Simulation summary

PET-OMat-S (machine-learned potential) gives TiIrGe2 (Pmn21) a V/N of 16.4 Å^3/atom.